DFT results

Task: estimate the DFT (PBEsol) result for FeMnY2O6 (#187) (at a pressure of 8 GPa) (remark: not the ground state).
Answer: a-axis lattice constant 3.518 angstrom, lattice parameter c 10.91 angstrom, crystal density 5.458 g/cm3, mean distance to the closest neighbouring atom 1.941 angstrom, minimum distance from Fe to its nearest neighbors 1.805 angstrom and d_max from Fe to its first coordination shell 2.031 angstrom

Task: estimate the DFT (PBE) result for PtNi3GeSi3 (Pm) (+1% biaxial strain in the (001) plane).
Answer: V/N 14 Å3/atom